Computed values

Calculations on ZrN (Fm-3m) (in shear on (111) along [-1-12], other stresses relaxed) with r2SCAN yield a separation of the zirconium–nitrogen neighbours most extended by the load when sheared to 0% strain of 2.293 angstrom, a separation of the zirconium–nitrogen neighbours most extended by the load when sheared to 1.4% strain of 2.306 angstrom, a separation of the zirconium–nitrogen neighbours most extended by the load when sheared to 3.5% strain of 2.325 angstrom, a separation of the zirconium–nitrogen neighbours most extended by the load when sheared to 7% strain of 2.358 angstrom, a separation of the zirconium–nitrogen neighbours most extended by the load when sheared to 10.5% strain of 2.395 angstrom and a separation of the zirconium–nitrogen neighbours most extended by the load when sheared to 14% strain of 2.434 angstrom.